Calculated properties

Q: What does DFT (r2SCAN) give for Sc7Hf12TiMo4N24 [P1]?
A: The energy of formation is -1.81 eV/atom.

Q: What does DFT (r2SCAN) give for Co4Ni5Ge [Cmmm]?
A: The density is 9.20 g/cm³, the cohesive energy is 4.68 eV/atom and the states at Fermi level is 0.764 per eV per atom.

Task: estimate the r2SCAN+rVV10 result for ZnGa2SnAs4 [I-4].
Answer: shear modulus 41 GPa and Young's modulus 104 GPa

Q: What does DFT (r2SCAN) give for FeGa2S4 [I-4]?
A: The net moment is 0.00 μB/atom.